Simulation summary

DFT (r2SCAN) predicts that Ti7Co6 (R-3m) has a formation enthalpy of -0.22 eV/atom. r2SCAN+rVV10 predicts that SnIr2Te6 (C2/m) has a formation enthalpy of -0.21 eV/atom. DFT (r2SCAN) gives Mn6GaC (R-3) a formation enthalpy of -0.07 eV/atom. r2SCAN+rVV10 gives LaAuSnTe3 (P21/m) a formation enthalpy of -0.83 eV/atom. DFT (r2SCAN) predicts that CoIr2Te6 (C2/m) has a formation enthalpy of -0.27 eV/atom. DFT (r2SCAN) predicts that Zr4Rh3Au (Imm2) has a formation enthalpy of -0.81 eV/atom. DFT (r2SCAN) predicts that V13Mo3 (Amm2) has a formation enthalpy of -0.06 eV/atom. DFT (r2SCAN) gives Ba3In2(AsO4)4 (P21/c) a formation enthalpy of -2.10 eV/atom.